formula & symmetry & system & method & remark & result \\
\hline
ordered Cs$_{0.5}$Li$_{0.5}$PbCl$_3$ & P4/mmm, no. 123 & at 3 GPa & LDA & - & hole eff. mass (directional harmonic avg.) 0.470 m_0 \\
Ge2N2O & Cmc21 & +1% biaxial strain in the (001) plane & PBE & - & hole eff. mass (directional harmonic avg.) 1.631 m_0; total energy per atom referenced to zero strain 1.370 meV atom⁻¹; average in-plane stress (σ$_{xx}$ + σ$_{yy}$)/2 (tensile > 0) 1.907 GPa \\
MoSSe & - & atomically thin sheet, ε$_{yy}$ = +1.5%, other strain components zero, y in-plane and ⊥ shortest lattice vector & PBE & - & hole eff. mass (directional harmonic avg.) 3.394 m_0; total energy per atom referenced to zero strain 2.407 meV atom⁻¹; in-plane uniaxial stress (+ tensile, − compressive) 1.721 N/m \\
WSSe & - & atomically thin sheet, uniaxial ΔL/L$_0$ = +2% along the in-plane direction orthogonal to a shortest lattice vector & PBEsol & - & hole eff. mass (directional harmonic avg.) 0.419 m_0; total energy per atom referenced to zero strain 4.635 meV atom⁻¹; in-plane uniaxial stress (+ tensile, − compressive) 2.520 N/m \\
willemite-II silicon nitride & I-43d, no. 220 & under +1.12% shear between [001] and [110] & PBE & doubtful & hole eff. mass (directional harmonic avg.) 1.324 m_0 \\
bütschliite K$_2$CaC$_2$O$_6$ & - & -0.5% biaxial strain parallel to (0001) & PBE & doubtful & hole eff. mass (directional harmonic avg.) 2.338 m_0 \\
HfZrO4 & P21/m & -1.5% biaxial strain in the (010) plane, other dimensions held & PBE & doubtful: the differences between the cells may be largely numerical noise or rounding & hole eff. mass (directional harmonic avg.) 1.206 m_0 \\
ordered PbS$_{0.5}$Se$_{0.5}$ & P3m1, no. 156 & - & GLLB-SC & - & hole eff. mass (directional harmonic avg.) 0.315 m_0 \\
cubic aluminum fluoride & - & +2% biaxial strain parallel to (001) & r²SCAN & doubtful & hole eff. mass (directional harmonic avg.) 2.343 m_0 \\
ZrTi3O8 & P-4m2 & -3.6% biaxial strain in the (110) plane & GLLB-SC & doubtful & hole eff. mass (directional harmonic avg.) 2.210 m_0 \\
aluminum nitride (AlN) & F-43m, no. 216 & - & r²SCAN+D3(BJ) & doubtful & hole eff. mass (directional harmonic avg.) 0.689 m_0 \\
Na$_3$Cl$_2$I & P-3m1, no. 164 & - & LDA & - & hole eff. mass (directional harmonic avg.) 0.662 m_0; polycrystalline shear modulus in the Voigt-Reuss-Hill approximation 15.04 GPa; VRH Young's modulus 38.16 GPa; elastic stiffness c11 47.44 GPa; elastic stiffness c12 16.60 GPa \\